DFT results

Compound  Symmetry  Case  Theory  Remark  Result  measured
rhombohedral Sn21Au21Pt4Sc25Sb4  R3m, no. 160  temperature: 300  Boltzmann equation in PET-MAD, on a structure that the potential relaxed and DFT didn't  -  mean lattice thermal conductivity at 300 K by the Boltzmann equation in a learned potential 7.93 W/(m K); lattice thermal conductivity in its best direction at 300 K by the Boltzmann equation in a learned potential 8.92 W/(m K); lattice thermal conductivity in its worst direction at 300 K by the Boltzmann equation in a learned potential 7.43 W/(m K); ratio of the best direction's lattice thermal conductivity to the worst's at 300 K by the Boltzmann equation in a learned potential 1.20; mean lattice thermal conductivity with one isotope of each element at 300 K by the Boltzmann equation in a learned potential 7.95 W/(m K); mean width of the phonons, as a share of their frequency, at 300 K by the Boltzmann equation in a learned potential 0.71 %  -
monoclinic Hf7CeO16  P2, no. 3  temperature: 300  Boltzmann equation in PET-OMat, on a structure that the potential relaxed and DFT didn't  -  mean lattice thermal conductivity at 300 K by the Boltzmann equation in a learned potential 6.24 W/(m K); lattice thermal conductivity in its best direction at 300 K by the Boltzmann equation in a learned potential 7.71 W/(m K); lattice thermal conductivity in its worst direction at 300 K by the Boltzmann equation in a learned potential 3.93 W/(m K); ratio of the best direction's lattice thermal conductivity to the worst's at 300 K by the Boltzmann equation in a learned potential 1.96; mean lattice thermal conductivity with one isotope of each element at 300 K by the Boltzmann equation in a learned potential 6.26 W/(m K); mean width of the phonons, as a share of their frequency, at 300 K by the Boltzmann equation in a learned potential 1.83 %  -
Rb3TlZn6O8  P21  temperature: 300  Boltzmann equation in PET-MAD, on a structure that the potential relaxed and DFT didn't  -  mean lattice thermal conductivity at 300 K by the Boltzmann equation in a learned potential 1.13 W/(m K); lattice thermal conductivity in its best direction at 300 K by the Boltzmann equation in a learned potential 1.42 W/(m K); lattice thermal conductivity in its worst direction at 300 K by the Boltzmann equation in a learned potential 0.94 W/(m K); ratio of the best direction's lattice thermal conductivity to the worst's at 300 K by the Boltzmann equation in a learned potential 1.52; mean lattice thermal conductivity with one isotope of each element at 300 K by the Boltzmann equation in a learned potential 1.14 W/(m K); mean width of the phonons, as a share of their frequency, at 300 K by the Boltzmann equation in a learned potential 3.58 %  -
orthorhombic Be2GeO4  Pnma, no. 62  temperature: 300  Boltzmann equation in PET-MAD, on a structure that the potential relaxed and DFT didn't  -  mean lattice thermal conductivity at 300 K by the Boltzmann equation in a learned potential 46.41 W/(m K); lattice thermal conductivity in its best direction at 300 K by the Boltzmann equation in a learned potential 56.90 W/(m K); lattice thermal conductivity in its worst direction at 300 K by the Boltzmann equation in a learned potential 38.36 W/(m K); ratio of the best direction's lattice thermal conductivity to the worst's at 300 K by the Boltzmann equation in a learned potential 1.48; mean lattice thermal conductivity with one isotope of each element at 300 K by the Boltzmann equation in a learned potential 50.07 W/(m K); mean width of the phonons, as a share of their frequency, at 300 K by the Boltzmann equation in a learned potential 0.43 %  -
tetragonal Cu2SrO2  I41/amd, no. 141  temperature: 300  Boltzmann equation in PET-MAD, on a structure that the potential relaxed and DFT didn't  -  mean lattice thermal conductivity at 300 K by the Boltzmann equation in a learned potential 2.26 W/(m K); lattice thermal conductivity in its best direction at 300 K by the Boltzmann equation in a learned potential 2.49 W/(m K); lattice thermal conductivity in its worst direction at 300 K by the Boltzmann equation in a learned potential 2.15 W/(m K); ratio of the best direction's lattice thermal conductivity to the worst's at 300 K by the Boltzmann equation in a learned potential 1.16; mean lattice thermal conductivity with one isotope of each element at 300 K by the Boltzmann equation in a learned potential 2.27 W/(m K); mean width of the phonons, as a share of their frequency, at 300 K by the Boltzmann equation in a learned potential 6.57 %  -
monoclinic GaRu4Mo2Nb2Li3Ge3  Cm, no. 8  temperature: 300  Boltzmann equation in PET-MAD, on a structure that the potential relaxed and DFT didn't  -  mean lattice thermal conductivity at 300 K by the Boltzmann equation in a learned potential 14.07 W/(m K); lattice thermal conductivity in its best direction at 300 K by the Boltzmann equation in a learned potential 15.50 W/(m K); lattice thermal conductivity in its worst direction at 300 K by the Boltzmann equation in a learned potential 13.20 W/(m K); ratio of the best direction's lattice thermal conductivity to the worst's at 300 K by the Boltzmann equation in a learned potential 1.17; mean lattice thermal conductivity with one isotope of each element at 300 K by the Boltzmann equation in a learned potential 15.13 W/(m K); mean width of the phonons, as a share of their frequency, at 300 K by the Boltzmann equation in a learned potential 0.43 %  -
ZnBeGeS4  I-4  temperature: 300, grain: 20  Boltzmann equation in PET-MAD, on a structure that the potential relaxed and DFT didn't  -  mean lattice thermal conductivity at 300 K by the Boltzmann equation in a learned potential 14.61 W/(m K); lattice thermal conductivity in its best direction at 300 K by the Boltzmann equation in a learned potential 14.77 W/(m K); lattice thermal conductivity in its worst direction at 300 K by the Boltzmann equation in a learned potential 14.27 W/(m K); ratio of the best direction's lattice thermal conductivity to the worst's at 300 K by the Boltzmann equation in a learned potential 1.04; mean lattice thermal conductivity with one isotope of each element at 300 K by the Boltzmann equation in a learned potential 15.36 W/(m K); mean width of the phonons, as a share of their frequency, at 300 K by the Boltzmann equation in a learned potential 0.80 %  -
tetragonal Zn2TiO4 (zinc orthotitanate)  I-42d, no. 122  temperature: 300  Boltzmann equation in PET-MAD, on a structure that the potential relaxed and DFT didn't  -  mean lattice thermal conductivity at 300 K by the Boltzmann equation in a learned potential 9.65 W/(m K); lattice thermal conductivity in its best direction at 300 K by the Boltzmann equation in a learned potential 9.86 W/(m K); lattice thermal conductivity in its worst direction at 300 K by the Boltzmann equation in a learned potential 9.55 W/(m K); ratio of the best direction's lattice thermal conductivity to the worst's at 300 K by the Boltzmann equation in a learned potential 1.03; mean lattice thermal conductivity with one isotope of each element at 300 K by the Boltzmann equation in a learned potential 9.88 W/(m K); mean width of the phonons, as a share of their frequency, at 300 K by the Boltzmann equation in a learned potential 1.27 %  -
AlIr3S6  R3  temperature: 300  Boltzmann equation in PET-MAD, on a structure that the potential relaxed and DFT didn't  -  mean lattice thermal conductivity at 300 K by the Boltzmann equation in a learned potential 14.96 W/(m K); lattice thermal conductivity in its best direction at 300 K by the Boltzmann equation in a learned potential 15.44 W/(m K); lattice thermal conductivity in its worst direction at 300 K by the Boltzmann equation in a learned potential 13.99 W/(m K); ratio of the best direction's lattice thermal conductivity to the worst's at 300 K by the Boltzmann equation in a learned potential 1.10; mean lattice thermal conductivity with one isotope of each element at 300 K by the Boltzmann equation in a learned potential 15.05 W/(m K); mean width of the phonons, as a share of their frequency, at 300 K by the Boltzmann equation in a learned potential 0.60 %  -
orthorhombic PtCuO2  Pmna, no. 53  temperature: 300, grain: 50  Boltzmann equation in PET-OMat, on a structure that the potential relaxed and DFT didn't  -  mean lattice thermal conductivity at 300 K by the Boltzmann equation in a learned potential 25.80 W/(m K); lattice thermal conductivity in its best direction at 300 K by the Boltzmann equation in a learned potential 32.95 W/(m K); lattice thermal conductivity in its worst direction at 300 K by the Boltzmann equation in a learned potential 18.32 W/(m K); ratio of the best direction's lattice thermal conductivity to the worst's at 300 K by the Boltzmann equation in a learned potential 1.80; mean lattice thermal conductivity with one isotope of each element at 300 K by the Boltzmann equation in a learned potential 26.21 W/(m K); mean width of the phonons, as a share of their frequency, at 300 K by the Boltzmann equation in a learned potential 1.15 %  -
Sn2GeTe3  P3m1  temperature: 300  Boltzmann equation in PET-MAD, on a structure that the potential relaxed and DFT didn't  -  mean lattice thermal conductivity at 300 K by the Boltzmann equation in a learned potential 1.17 W/(m K); lattice thermal conductivity in its best direction at 300 K by the Boltzmann equation in a learned potential 1.34 W/(m K); lattice thermal conductivity in its worst direction at 300 K by the Boltzmann equation in a learned potential 0.83 W/(m K); ratio of the best direction's lattice thermal conductivity to the worst's at 300 K by the Boltzmann equation in a learned potential 1.61; mean lattice thermal conductivity with one isotope of each element at 300 K by the Boltzmann equation in a learned potential 1.18 W/(m K); mean width of the phonons, as a share of their frequency, at 300 K by the Boltzmann equation in a learned potential 3.64 %  -
orthorhombic ZnGeN2 (zinc germanium nitride)  Pna21, no. 33  temperature: 300  Boltzmann equation in PET-MAD, on a structure that the potential relaxed and DFT didn't  -  mean lattice thermal conductivity at 300 K by the Boltzmann equation in a learned potential 66.52 W/(m K); lattice thermal conductivity in its best direction at 300 K by the Boltzmann equation in a learned potential 70.08 W/(m K); lattice thermal conductivity in its worst direction at 300 K by the Boltzmann equation in a learned potential 62.64 W/(m K); ratio of the best direction's lattice thermal conductivity to the worst's at 300 K by the Boltzmann equation in a learned potential 1.12; mean lattice thermal conductivity with one isotope of each element at 300 K by the Boltzmann equation in a learned potential 72.51 W/(m K); mean width of the phonons, as a share of their frequency, at 300 K by the Boltzmann equation in a learned potential 0.70 %  -
rhombohedral PtRu3BaAs12  R-3, no. 148  temperature: 300, grain: 50  Boltzmann equation in PET-MAD, on a structure that the potential relaxed and DFT didn't  -  mean lattice thermal conductivity at 300 K by the Boltzmann equation in a learned potential 11.28 W/(m K); lattice thermal conductivity in its best direction at 300 K by the Boltzmann equation in a learned potential 11.94 W/(m K); lattice thermal conductivity in its worst direction at 300 K by the Boltzmann equation in a learned potential 10.95 W/(m K); ratio of the best direction's lattice thermal conductivity to the worst's at 300 K by the Boltzmann equation in a learned potential 1.09; mean lattice thermal conductivity with one isotope of each element at 300 K by the Boltzmann equation in a learned potential 11.40 W/(m K); mean width of the phonons, as a share of their frequency, at 300 K by the Boltzmann equation in a learned potential 0.33 %  -
orthorhombic CuRbO  Pnma, no. 62  temperature: 300  Boltzmann equation in PET-MAD, on a structure that the potential relaxed and DFT didn't  -  mean lattice thermal conductivity at 300 K by the Boltzmann equation in a learned potential 1.47 W/(m K); lattice thermal conductivity in its best direction at 300 K by the Boltzmann equation in a learned potential 2.77 W/(m K); lattice thermal conductivity in its worst direction at 300 K by the Boltzmann equation in a learned potential 0.80 W/(m K); ratio of the best direction's lattice thermal conductivity to the worst's at 300 K by the Boltzmann equation in a learned potential 3.45; mean lattice thermal conductivity with one isotope of each element at 300 K by the Boltzmann equation in a learned potential 1.48 W/(m K); mean width of the phonons, as a share of their frequency, at 300 K by the Boltzmann equation in a learned potential 5.87 %  -
monoclinic ThGd2CaAs4  C2/c, no. 15  temperature: 300  Boltzmann equation in PET-OMat, on a structure that the potential relaxed and DFT didn't  -  mean lattice thermal conductivity at 300 K by the Boltzmann equation in a learned potential 5.69 W/(m K); lattice thermal conductivity in its best direction at 300 K by the Boltzmann equation in a learned potential 6.80 W/(m K); lattice thermal conductivity in its worst direction at 300 K by the Boltzmann equation in a learned potential 5.05 W/(m K); ratio of the best direction's lattice thermal conductivity to the worst's at 300 K by the Boltzmann equation in a learned potential 1.35; mean lattice thermal conductivity with one isotope of each element at 300 K by the Boltzmann equation in a learned potential 5.74 W/(m K); mean width of the phonons, as a share of their frequency, at 300 K by the Boltzmann equation in a learned potential 0.61 %  -
InSb (indium antimonide)  -  temperature: 300  Boltzmann equation in PET-MAD, on a structure that the potential relaxed and DFT didn't  without scattering by electrons  mean lattice thermal conductivity at 300 K by the Boltzmann equation in a learned potential 16.33 W/(m K); lattice thermal conductivity in its best direction at 300 K by the Boltzmann equation in a learned potential 16.33 W/(m K); lattice thermal conductivity in its worst direction at 300 K by the Boltzmann equation in a learned potential 16.33 W/(m K); ratio of the best direction's lattice thermal conductivity to the worst's at 300 K by the Boltzmann equation in a learned potential 1.00; mean lattice thermal conductivity with one isotope of each element at 300 K by the Boltzmann equation in a learned potential 16.43 W/(m K); lattice thermal conductivity along a at 300 K by the Boltzmann equation in a learned potential 16.33 W/(m K)  thermal conductivity 16 W/(m K) (300 K, lattice part), thermal conductivity 0.17 W/(cm K) (cubic, 300 K)